Q: What does PET-MAD give for B₆La (space group Pm-3m) (temperature: 3200)?
A: The mean αL (300–3200 K) from uMLIP molecular dynamics is 9.3 ×10⁻⁶ K⁻¹ and the thermal expansion anisotropy (max − min over the cell axes) from 300 K to 3200 K in MD with a universal interatomic potential is 0.0 ×10⁻⁶ K⁻¹.